## rhombohedral In4P3Sb in R3m
GFN1-xTB (tight binding) results
remark: without LO-TO splitting
top zone-centre optical mode: 337 cm⁻¹

## ZnCdSi2P3As in P1
GGA-PBEsol results
remark: doubtful
static relative permittivity: 14

## CsTlCu2Br3Cl in P1, -2.4% biaxial strain in the (001) plane
r²SCAN results
frequency of the lowest Γ-point optical mode (negative values denote imaginary frequencies): 17.80 cm⁻¹
average electronic part of the relative permittivity: 3.484
static refractive index n(0) averaged over directions: 1.867

## rhombohedral LiNO3 in R-3c
evGW0@PBEsol results
computed band gap: 7.6 eV